According to r²SCAN, CaSb3O7 (space group Pnma) has a theoretical bandgap of 0.00 eV.